Calculated properties

Compound  Symmetry  Method  Energy of formation [eV per atom]
KNiIn4  Pmma  DFT (PBE)  -0.11